crystal & system & theory & remark & result \\
\hline
Hf$_{0.48}$Si$_{0.35}$Al$_{0.17}$O$_{1.92}$ glass & - & r2SCAN+rVV10 & a learned potential made the glass; this method failed its lab check; its conductivities tend to be low & thermal conductivity at 600 K from Allen-Feldman theory 0.846 W/m-K \\
Si$_{0.85}$O$_{0.09}$H$_{0.06}$ glass (density 2.171 g/cm³) & - & r2SCAN+rVV10 & a learned potential made the glass; this method failed its lab check; its conductivities tend to be low & k$_{AF}$ (T = 300 K) 0.650 W/m-K; thermal diffusivity at 300 K 0.398 mm²/s \\
In$_{0.68}$Ge$_{0.19}$Zn$_{0.13}$O$_{1.53}$ glass & - & r2SCAN with HSE06's shift & a learned potential made the glass & index of refraction at 633 nm 2.069 \\
amorphous Ge28As10Se53S9 & - & r2SCAN & a learned potential made the glass & static dielectric constant 9.665 \\
amorphous Si89Al11 oxide & - & r2SCAN+rVV10 & a learned potential made the glass & mass density ρ$_m$ 2.277 g/cm^3; modulus of elasticity 71.179 GPa; average coordination number of the cations 4.005; average bond length d$_{avg}$ 1.634 Å; formation energy -2.984 eV per atom \\
Ge$_{0.39}$S$_{0.366}$Se$_{0.244}$ glass & - & a learned potential & - & ρ$_{mass}$ 3.572 g/cm^3; total atom concentration 36.253 atoms/nm³; average coordination 2.754 \\
Zn$_{0.58}$In$_{0.18}$W$_{0.13}$Zr$_{0.11}$O$_{1.46}$ glass & - & r2SCAN & a learned potential made the glass & static dielectric constant 16.657 \\
S$_{0.58}$Ge$_{0.22}$In$_{0.14}$Se$_{0.06}$ glass & - & r2SCAN with HSE06's shift & a learned potential made the glass; this method failed a lab check: Tauc gap, between like materials & calculated Tauc bandgap E$_g$ 2.281 eV \\
amorphous Si65Sr35 oxide & - & r2SCAN+rVV10 & a learned potential made the glass; this method failed its lab check; its conductivities tend to be low & thermal conductivity at 600 K from Allen-Feldman theory 0.742 W/m-K \\
Si$_{0.54}$B$_{0.31}$P$_{0.15}$O$_{1.92}$ glass & - & r2SCAN+rVV10 & a learned potential made the glass; this method failed its lab check; its conductivities tend to be low & k$_{AF}$ (T = 300 K) 0.750 W/m-K; thermal diffusivity at 300 K 0.443 mm²/s \\
O-Ga glass (40 at.% Ga, balance O) & Ta at the Ga position, mean over sites & r2SCAN & the same calculation in HSE06 failed its lab check; a learned potential made the glass; only 2 of 6 sites gave a value & (1+/0) thermodynamic transition level above the valence band edge 2.91 eV \\
amorphous Al64Na26Si10 oxide & - & r2SCAN+rVV10 & a learned potential made the glass & mass density ρ$_m$ 2.755 g/cm^3; modulus of elasticity 95.492 GPa; average coordination number of the cations 4.573; average bond length d$_{avg}$ 1.983 Å; formation energy -2.997 eV per atom \\